Computed values

compound & symmetry & system & theory & remark & result \\
\hline
transition state in the aqueous cleavage of the Si-O bond of Si(CH3)3-OSiH3 (a cluster model of a low-k organosilicate) by HF with H3O⁺ & - & 3 further explicit waters, etchant at 1 mol/L, its parts already together, direct path with no adduct; at this point: Si-F forms, Si-O breaks and 3 H transfers & B3LYP-D4/C-PCM & - & Si-O distance (bond to the leaving group) 1.906 Å; magnitude of the imaginary frequency 252 cm-1; Si-F distance (forming bond) 2.201 Å; angle between the forming bond and the bond to the leaving group 179 degrees \\
clean W(110) surface & - & reaction HfCl4 → HfCl3* + Cl* at a full inhibitor layer of methanethiol (bound by MeSH → CH3S* + ½ H2; 8.1 per nm²), less one molecule per cell,, 1.48 nm² supercell & optB88-vdW//r2SCAN+rVV10 & not checked against measurements; a higher saddle may lie on the way; a lower path may exist; an unconfirmed saddle; other bonds change too; the inhibitors move aside, over an unknown barrier; the reference layer relaxed to a lower form & transition-state energy (relative to the separated reactants) -0.58 eV; shift of the transition-state energy by the inhibitor (inhibited less uninhibited surface, each at its best site) 1.87 eV \\
gaseous SiH3 & - & name: silyl radical & PBE0-D3(BJ)//ωB97X-D3(BJ) & this method's mean absolute error is over its lab check's limit & adiabatic electron affinity 1.32 eV \\
Σ3 (112)[1-10] symmetric tilt grain boundary of CsCl-structured NiAl with substitutional Co on Ni sites & - & solute coverage of 1.24 nm⁻² & r2SCAN + Landauer transport & this method missed its lab check on pure metals' clean boundaries; the solute hardly binds there; the solute's site lies off the boundary plane; the functionals differ widely on the added resistance; what a magnetic solute adds depends strongly on the functional; the functionals differ on the solute's moment; may not be converged & specific resistance added to the clean boundary's 0.080 fΩ m²; specific resistance 0.371 fΩ m²; mean electron reflection probability 28.0 %; Landauer conductance per area 0.7545 ×10¹⁵ S/m² \\
O vacancy in the vicinity of the a-InGaZnO4/a-SiO2 interface (model no. 2) & - & 5.7 Å from interface 1 on the amorphous SiO2 side & HSE06 & one site in one model; this method missed its lab check & transition level above valence band of amorphous InGaZnO4 (+2/0) 1.64 eV \\
the (11-24)[1-100] symmetric tilt grain boundary in hcp Ru & - & - & r²SCAN & - & radius of the largest interstitial hole, to the nearest nucleus 2.19 Å \\
Re diffusion in bulk fcc Ir & - & - & PBEsol & the same calculation in r2SCAN missed its lab check; not relaxed in its magnetic state & migration barrier of the pair of substitutional Re and a vacancy on Ir sites 3.60 eV \\
glassy InGaZnO4 & - & Zn atom (bonded to 4 O; 2.62 Å from the defect) at an O vacancy holding one H (charge +1; as H on metal; the missing O was bonded to 1 Ga and 3 Zn; nearest metals Zn at 1.8 Å, Zn at 1.9 Å, Zn at 2.6 Å, Ga at 3.0 Å and In at 3.4 Å) & r²SCAN & not checked against measurements; a learned potential made the glass; without the cell's charged background, about 0.2 eV higher per unit of positive charge; with the core hole its sign may differ & initial-state Zn 1s binding-energy shift (relative to its element's mean in the defect-free film) 0.46 eV; initial-state Zn 1s binding-energy shift (relative to the same atom without the defect) 0.26 eV \\
amorphous In-Ga-Zn oxide (In:Ga:Zn = 4:2:3) & - & O atom (bonded to 2 In and 1 Ga; 4.00 Å from the defect) at interstitial H (charge -1; as H on metal; nearest metals Zn at 1.8 Å, In at 1.9 Å, Zn at 3.0 Å, Zn at 3.1 Å and In at 3.2 Å) & r²SCAN & not checked against measurements; a learned potential made the glass; usually not the lowest form at this charge; without the cell's charged background, about 0.2 eV higher per unit of positive charge; with the core hole its sign may differ & initial-state O 1s binding-energy shift (relative to its element's mean in the defect-free film) 0.09 eV; initial-state O 1s binding-energy shift (relative to the same atom without the defect) -0.03 eV \\
gas-phase dissociation W(OMe)3⁺ → W(OMe)2⁺ + OCH3 & - & - & ωB97M-V//ωB97X-D3(BJ) & not checked against measurements & dissociation energy at 0 K 4.83 eV \\
the reaction Mo((CH3)3CNH2)((CH3)3CN)(NH2)* → Mo((CH3)3CN)(NH2)* + (CH3)3CNH2* on Mo/N-terminated β-Mo2N(001) & - & - & harmonic transition-state theory on rev-vdW-DF2 & this method missed its lab check on barriers; the saddle is mainly another motion than the bond's breaking & log10 of the forward rate constant in s⁻¹ (200 °C) 8.8; log10 of the forward rate constant in s⁻¹ (300 °C) 9.8; log10 of the forward rate constant in s⁻¹ (400 °C) 10.5 \\
amorphous In-Ga oxide (In:Ga = 3:1) & - & Ga atom (neighbours O at 1.88, 1.92, 1.94 and 2.11 Å; H at 1.67 Å; nearest metal In at 3.00 Å; 1.67 Å from the defect) at an O vacancy holding one H (charge -1; as H on metal; the missing O was bonded to 3 In and 1 Ga; nearest metals In at 2.0 Å, Ga at 2.1 Å, In at 2.5 Å, In at 3.3 Å and In at 3.6 Å) & r²SCAN & such values missed their lab check; a learned potential made the glass; it may ionize in a larger cell; metals trap two of the electrons, and in HSE06 such forms are almost never as stable as charge +1; includes a lasting rearrangement of the glass & quadrupole coupling C_Q of ⁷¹Ga -15.9 MHz; field-gradient asymmetry η 0.75 \\
α-In2Se3/α-In2Se3 bilayer (top layer fourfold side down, bottom layer fourfold side up, stacking AcBbA BcCaB) & - & εxx = εyy = +2%, atomic planes listed from the bottom, A/B/C for anions and a/b/c for cations & rev-vdW-DF2 with spin-orbit coupling & not checked against measurements; a layer's own planes slip at some shifts, so it may keep its form only by symmetry & valence band maximum relative to the vacuum above (at 0.36 of the way from Γ to M) -6.548 eV; share of the valence band maximum on layer 1 from the bottom 49 %; share of the valence band maximum on layer 2 from the bottom 51 %; conduction band minimum relative to the vacuum above (at Γ) -6.132 eV; share of the conduction band minimum on layer 1 from the bottom 47 %; share of the conduction band minimum on layer 2 from the bottom 53 % \\
amorphous In-Zn oxide (In:Zn = 5:1) & - & O atom (bonded to 3 In and 1 Zn at 2.04 to 2.24 Å), defect-free, quenched sample 1 & r²SCAN & such values missed their lab check; a learned potential made the glass & quadrupole coupling C_Q of ¹⁷O -2.74 MHz; field-gradient asymmetry η 0.87 \\
amorphous SiO2 with 4.1 OH per nm² & - & reaction MoF6 → MoF5* + F* at a full inhibitor layer of bis(dimethylamino)dimethylsilane (bound by SiMe2(NMe2)2 + H* → SiC4H12N* + C2H7N; 2.1 per nm²), less one molecule per cell,, 1.45 nm² cell & rev-vdW-DF2//r2SCAN+rVV10 & not checked against measurements; one patch of a glass that a learned potential made; the reference layer relaxed to a lower form; the slab has a lower form & transition-state energy (relative to the separated reactants) 1.41 eV \\
oxygen-deficient Ga-doped rutile TiO2 (2 Ti-site Ga and 1 O vacancy in 8 f.u.) & - & coherent (110) epitaxy on SnO2, most stable of the configurations tested, P1, ideal rutile setting with a ≤ b & r2SCAN+rVV10 & this method missed its lab check; for one orientation of the dopants; the cell is polar, so this may be a frozen ferroelectric's response; r2SCAN+rVV10 missed a lab check of how strain shifts anatase's soft mode; undoped rutile TiO2 comes out much too soft & soft-mode frequency along a 267 cm-1; soft-mode frequency along b 185 cm-1; soft-mode frequency along c 94 cm-1; soft-mode share of the ionic permittivity along a 0.15; soft-mode share of the ionic permittivity along b 0.10; soft-mode share of the ionic permittivity along c 0.10 \\
(111) surface of silicon with every outermost atom terminated by a single hydrogen atom & - & etch step (*Si)3Si• + SF6(g) → (*Si)3SiF + SF5(g) (the dangling bond taking F from SF6), 1.15 nm² surface cell & rev-vdW-DF2//r2SCAN+rVV10 & not checked against measurements & adsorption energy before reaction (negative if bound) -0.18 eV; reaction energy (from the separated reactants to the separated products) -1.65 eV; reaction energy (from the separated reactants to the adsorbed products, before desorption) -1.94 eV; desorption energy of the gaseous product 0.28 eV \\
(2×1) phase of Cl-covered Si(001) & - & reaction GeCl2(g) + Cl* → GeCl3* (insertion in a surface bond) at a surface Ge atom next to Ge, 2.36 nm² surface cell & transition-state theory on r2SCAN+rVV10 & not checked against measurements & log10 of the rate of crossing the barrier in s⁻¹ (from the gas at 1 Torr, per free site, 400 °C) -1.3; log10 of the rate of crossing the barrier in s⁻¹ (from the gas at 1 Torr, per free site, 600 °C) -0.7; log10 of the rate of crossing the barrier in s⁻¹ (from the gas at 1 Torr, per free site, 800 °C) -0.3; log10 of the rate of crossing the barrier in s⁻¹ (from the gas at 1 Torr, per free site, 1000 °C) 0.0; log10 of the rate constant of crossing the barrier in s⁻¹ (from the adsorbed state, 400 °C) 7.3; log10 of the rate constant of crossing the barrier in s⁻¹ (from the adsorbed state, 600 °C) 8.3 \\
CuAl2 & I4/mcm & indium diffusing by the vacancy mechanism, Al-substitutional, in a pair with V_Al, rich limits at Δμi = 0 or zero vacancy formation energy, whichever is reached first, without other compounds & r²SCAN & this method missed its lab check; diffusion in real samples may be far faster & activation energy of diffusion with equilibrium vacancies (Cu-rich) 1.61 eV; activation energy of diffusion with equilibrium vacancies (Al-rich) 1.85 eV \\
(101) surface of anatase TiO2, initially clean, following adsorption of 5.2 HCl nm⁻² & - & 1.16 nm² surface cell & r2SCAN+rVV10 & - & mean Bader charge before the modification (surface O bonded to 1 H of the added atoms) -1.04 e; mean Bader charge after the modification (surface O bonded to 1 H of the added atoms) -1.23 e; mean length of the intact back bonds to Ti before the modification (surface O bonded to 1 H of the added atoms) 1.829 Å; mean length of the intact back bonds to Ti after the modification (surface O bonded to 1 H of the added atoms) 1.985 Å \\
clean InP(110) surface & - & reaction Mg(C5H5)2(g) → MgC5H5* + C5H5* (dissociative adsorption; MgC5H5 goes to the In atom and C5H5 to the P atom) at two top atoms that surface each other across a trough (bare In and bare P), 1.47 nm² surface cell & r2SCAN+rVV10 & not checked against measurements & adsorption energy before reaction (negative if bound) -1.10 eV; reaction energy (from the separated reactants to the product) 0.11 eV \\
reaction Mo((CH3)3CN)* → Mo(CH3C(CH2)(CH3)N)* + H* on Si-terminated hexagonal MoSi2(10-11) & - & - & RPBE//rev-vdW-DF2 & - & activation barrier from the adsorbed reactant 2.01 eV \\
wurtzite GaN & P63mc & interstitial F next to interstitial H, charge +1, spin 1/2, about C1 symmetry, nucleus: F with 2 Ga at 1.88 to 1.91 Å and 1 N at 2.07 Å, part of the defect, 2.07 Å from the atom with the most spin & r2SCAN on HSE06 geometries & a lower, rearranged state exists; in a test radical the isotropic part was over 25% off the all-electron value & isotropic ¹⁹F hyperfine coupling a 530 MHz; axial ¹⁹F hyperfine coupling b (A∥ = a + 2b) 182 MHz \\
N_O in amorphous In-Ga-Zn-O (In:Ga:Zn = 2:1:1) & - & on O site, pre-defect bond distances to Ga/In/In = 1.87/2.05/2.14 Å & HISS & a learned potential made the glass; not checked against measurements, and a related check on crystals missed; a single hole may be bound too weakly; one site in one model & transition level below conduction band (+1/0) 1.95 eV; transition level below conduction band (0/-1) 0.56 eV; transition level above valence band (+1/0) 1.10 eV; transition level above valence band (0/-1) 2.49 eV \\